formula & symmetry & case & functional & result \\
\hline
orthorhombic CuBiLa2S5 & Pnma, orthorhombic & - & the study of doping limits (r2SCAN, against HSE06's band edges) & n-type Fermi-level pinning position below the conduction band edge 0.66 eV; VBM-referenced Fermi energy at the hole-doping limit -0.18 eV; larger of the n-type and p-type doping limits 0.66 eV \\
B-phase VO2 & - & - & r2SCAN+U+rVV10 & max. atomic moment 1.05 Bohr magnetons; magnetisation μ0M 0.34 T; absolute value of the spin polarization at EF 100 %; FM stabilisation energy against the most favourable competing order 7 meV per magnetic atom \\
TbFe2GeN & Cmcm & (110) surface & r²SCAN & work function φ 3.31 eV \\
hexagonal Ni6HfSi4 & P-6m2, hexagonal & - & r²SCAN & crystallographic density Dx 8.12 g/cm³; formation energy ΔEcp relative to the most competing phases -3 meV per atom; cohesive energy per atom 5.46 eV/atom; N(EF) 0.67 per eV per atom \\
orthorhombic HfCaO3 & - & - & derived from HSE06, and from the study of self-trapping (r2SCAN, with the carrier's self-interaction removed), with any spin-orbit correction & theoretical band gap (including any spin-orbit correction) minus the self-trapped hole level depth 4.20 eV \\
ε-Al8Fe5 & - & (100) surface & r²SCAN & γ_surf 1.64 J/m2 \\
trigonal Ga3Fe2 & P-3m1, trigonal & - & GGA-PBEsol & elastic shear modulus 61 GPa; modulus of elasticity in tension 158 GPa \\
rhombohedral TaHfC2 & R-3m, rhombohedral & Ag interstitial (Ag_i) & r²SCAN & total magnetic moment of the cell with one extra Ag atom relative to the pristine cell 0.00 Bohr magnetons \\
tetragonal SnAc2Te & I41/amd, tetragonal & (100) surface & r²SCAN & γ_surf 0.51 J/m2 \\
GeBrF & P212121 & - & r2SCAN+rVV10 & crystallographic density Dx 3.94 g/cm³; cohesive energy per atom 3.49 eV/atom \\
tetragonal Cu8Si & I4/mmm, tetragonal & (301) surface & r²SCAN & work function φ 4.90 eV \\
BaSrMo2O6 & Fm-3m & neutral O vacancy & r²SCAN & M_tot(with vacancy) − M_tot(pristine) 0.00 Bohr magnetons \\